First-principles data

With DFT (PBEsol), we obtain for the (100) facet of U<sub>2</sub>SbN<sub>2</sub> [I4/mmm, tetragonal] (5.7 Å slab) a surface energy of 1.6 J/m2. With hybrid DFT (HSE06), we obtain for LaIrCoO<sub>6</sub> [P312, trigonal] a density of states within about 0.4 eV of the Fermi level of 0.005 states/eV per atom and a largest spin moment on one atom of 1.343 μB. Calculations on Hg3Zn2Te5 [R3m] with Stillinger-Weber (force field) yield a volume of 31 Å³/atom. With DFT-LDA, we obtain for the (100) surface of BaPd2GaSb [P4/nmm] (4.6 Å film) a density of states within about 0.2 eV of the Fermi level of 0.538 states/eV per atom. Calculations on the (0001) surface of Pt3Pd [P63/mmc] (9.3 Å film) with hybrid DFT (HSE06) (remark: doubtful) yield a density of states within about 0.2 eV of the Fermi level of 0.973 states/eV per atom. Calculations on Co<sub>3</sub>Pt<sub>5</sub> [P4/mmm, tetragonal] with hybrid DFT (HSE06) yield a density of states within about 0.4 eV of the Fermi level of 0.367 states/eV per atom, a spin polarisation near the Fermi level of -21.13 % and a largest spin moment on one atom of 2.479 μB. Calculations on a sheet of SnCl<sub>2</sub> (stannous chloride) [C2/m, monoclinic] (2-layer slab) with hybrid DFT (HSE06) yield a computed band gap of 3.4 eV. Experimentally, bulk SnCl2 (Pnma) has a band gap of 3.9 eV. Calculations on the (100) facet of Ba<sub>4</sub>SbTe<sub>2</sub>Br [I4/mmm, tetragonal] (3.4 Å slab) with SCAN yield an electron affinity of 1.9 eV.